DFT results

bond scission of adsorbed MoF2 that gives MoF* and F* on molybdenum (110) by harmonic transition-state theory on optB88-vdW//rev-vdW-DF2 (remark: the same calculation in rev-vdW-DF2 missed its lab check on barriers) -> log10(kf/s⁻¹) at 200 °C 4.0, log10(kf/s⁻¹) at 300 °C 5.7, log10(kf/s⁻¹) at 400 °C 6.9, log10 kb (s⁻¹ per site, unit coverages) at 300 °C 7.3
conversion of adsorbed CNC(CH3)NC and adsorbed oxygen into adsorbed CNC(CH2)NC and adsorbed OH on Ru(0001) by harmonic transition-state theory on RPBE//rev-vdW-DF2 -> log10 of the forward rate constant in s⁻¹ at 200 °C, per site at unit coverages -6.6, log10 of the forward rate constant in s⁻¹ at 300 °C, per site at unit coverages -3.4, log10 of the forward rate constant in s⁻¹ at 400 °C, per site at unit coverages -1.2, log10 kb (s⁻¹ per site, unit coverages) at 300 °C 9.6